We ran r2SCAN+rVV10 on Fm-3m PbTe(100) on F-43m InSb(100) and found that its ideal work of separation is 0.678 J/m2, its shortest nearest-neighbour distance across the interface is 3.15 Å and its interface dipole is -0.102 eV.

When P6/mmm SrPd5(0001) on P63/mmc Ru(0001) is calculated with r2SCAN+rVV10, the ideal work of separation is 4.26 J/m2, the shortest nearest-neighbour distance across the interface is 2.69 Å and the junction contact potential is -0.0423 eV.

When Pb2ZrTiO6 (100) [perovskite (110)] grown on AlP (100) is calculated with r2SCAN+rVV10, the ideal work of separation is 2.53 J/m2, the shortest nearest-neighbour distance across the interface is 1.74 Å and the interface dipole is -1.92 eV.

When P213 PdGa(110) on F-43m GaP(110) is calculated with r2SCAN+rVV10 (remark: this method failed a lab check: work of separation), the ideal work of separation is 1.46 J/m2.

When RbNdS2 (10-14) grown on BaF2 (110), lattice match 2 is calculated with r2SCAN+rVV10, the ideal work of separation is 0.694 J/m2, the shortest nearest-neighbour distance across the interface is 2.42 Å and the interface dipole is 1.28 eV.

When P63/mmc Co(10-11) on Cmc21 Si2N2O(010) is calculated with r2SCAN+rVV10 (remark: this method failed a lab check: work of separation), the ideal work of separation is 2.46 J/m2.

We ran r2SCAN+rVV10 on SrMg2Bi2 (0001) grown on CuAlS2 (101) and found that its ideal work of separation is 0.658 J/m2, its shortest nearest-neighbour distance across the interface is 2.40 Å and its interface dipole is -1.35 eV.

When GaAs (110) grown on Sr2Ta2O7 (010), lattice match 2 is calculated with r2SCAN+rVV10, the ideal work of separation is 0.293 J/m2, the shortest nearest-neighbour distance across the interface is 3.13 Å and the interface dipole is -0.272 eV.

We ran r2SCAN+rVV10 on NbRu (101) grown on PbF4 (001) (remark: this method failed a lab check: work of separation) and found that its ideal work of separation is 6.29 J/m2.

When I4/mcm SrS2(001) on Fd-3m Ge(100), fit 2 is calculated with r2SCAN+rVV10, the ideal work of separation is 1.74 J/m2, the shortest nearest-neighbour distance across the interface is 2.17 Å and the interface dipole is 1.05 eV.

When P6422 TaSi2(0001) on P63/mmc Dy(0001) is calculated with r2SCAN+rVV10, the ideal work of separation is 3.49 J/m2, the shortest nearest-neighbour distance across the interface is 2.66 Å and the junction contact potential is 0.972 eV.

When the anti-anatase-type Mo2N (101)/Bi (0001) interface is calculated with r2SCAN+rVV10, the ideal work of separation is 1.37 J/m2, the wetting angle is 0 ° and the interface distance d_int is 1.75 Å.